Simulation summary

Compound & Space group & System & Functional & Workfunction [eV] \\
\hline
(100)-oriented Mn$_2$Fe$_3$Ga$_3$ surface & Pmmm & terminated by FeGa$_3$ over Mn$_2$Fe$_2$ & r2SCAN meta-GGA & 4.5 \\
(10$\bar{1}$0)-oriented 1H-CaAlSi surface & - & terminated by Ca over Si & r2SCAN meta-GGA & 1.8 \\
(001)-oriented FeNi$_5$ surface & Cmmm & terminated by 3 Ni over FeNi$_2$ & r2SCAN meta-GGA & 4.8 \\
(0001)-oriented MgAu$_2$Ga surface & P6$_3$/mmc & terminated by half a plane of Au over Ga & r2SCAN meta-GGA & 4.4 \\
(10$\bar{1}$)-oriented PdPtZn surface & Pm & terminated by Zn over Pd & r2SCAN meta-GGA & 4.5 \\
Ca2In & Pnma & (100) surface, ending in Ca over Ca & r2SCAN meta-GGA & 2.4 \\
(100)-oriented Ba$_2$SrB$_{18}$ surface & P4/mmm & terminated by Ba$_2$Sr over 3 B & r2SCAN meta-GGA & 2.4 \\
(001)-oriented V$_2$PdPt$_3$ surface & Pmm2 & terminated by Pd over V & r2SCAN meta-GGA & 4.7 \\
(11$\bar{2}$0)-oriented CaNi$_{12}$B$_6$ surface & R$\bar{3}$m & terminated by 3 Ni over 2 Ni & r2SCAN meta-GGA & 4.8 \\
(100)-oriented Ca$_3$Ni$_2$O$_7$ surface & Cmc2$_1$ & terminated by O over Ca & r2SCAN meta-GGA & 4.1 \\
(01$\bar{1}$2)-oriented Zr$_3$TiN$_4$ surface & R$\bar{3}$m & terminated by half a plane of N over half a plane of Zr, half a plane of N and ZrTi & r2SCAN meta-GGA & 3.5 \\
Ce3Ni2Sn7 & Cmmm & (001) surface, ending in Ce2Sn3 over CeNi2Sn4 & r2SCAN meta-GGA & 3.5 \\
(110)-oriented ZrW$_2$ surface & Fd$\bar{3}$m & terminated by half a plane of W over ZrW & r2SCAN meta-GGA & 3.9 \\
ZrTa2C3 & Immm & (011) surface, ending in Zr over C & r2SCAN meta-GGA & 3.0 \\
(11$\bar{2}$0)-oriented TiCrC surface & P$\bar{6}$2m & terminated by 2 Cr over 3 C & r2SCAN meta-GGA & 3.5 \\
(100)-oriented SrSc$_4$O$_6$ surface & Cmcm & terminated by SrSc$_4$O$_6$ over SrSc$_4$O$_6$ & r2SCAN meta-GGA & 2.6 \\
(100)-oriented MgAl$_7$ surface & Fm$\bar{3}$m & terminated by 4 Al over MgAl$_3$ & r2SCAN meta-GGA & 4.4 \\
(100)-oriented Tb$_2$RuB$_6$ surface & Pbam & terminated by Tb (out of TbB) over B and TbB & r2SCAN meta-GGA & 3.1 \\
(100)-oriented La$_3$Co$_2$Zn$_2$ surface & C2/m & terminated by Zn over La & r2SCAN meta-GGA & 3.4 \\
(101)-oriented FeCoSn$_2$ surface & P2/m & terminated by half a plane of Sn over half a plane of Fe, half a plane of Sn and 2 Sn & r2SCAN meta-GGA & 4.3 \\
(10$\bar{1}$1)-oriented SrPtSbO$_6$ surface & P312 & terminated by O over O and Pt & r2SCAN meta-GGA & 5.9 \\
(001)-oriented Y$_2$FeAl$_4$Ge$_2$ surface & I4/mmm & terminated by Y over Ge & r2SCAN meta-GGA & 3.0 \\
(11$\bar{2}$1)-oriented TiCrP surface & P$\bar{6}$2m & terminated by CrP over Ti & r2SCAN meta-GGA & 4.2 \\
Y4Si3 & I-43d & (211) surface, ending in Y over Si & r2SCAN meta-GGA & 2.8 \\